Computed values

r2SCAN+rVV10 predicts that a surface Ir atom (bonded to 9 Ir, and to N of the adsorbate; 1.1 Å below the adsorbate-free surface's top heavy atom) beside intact adsorbed HNMe2 on 0.25 ML O(fcc)/Ir(111)-(2×2) (coverage 0.98 per nm²) has a lower end of the Ir–Ir bond-length range of 2.71 Å, a length of the longest iridium–iridium bond of 2.79 Å and a bond length between surface Ir and adsorbate N of 2.20 Å.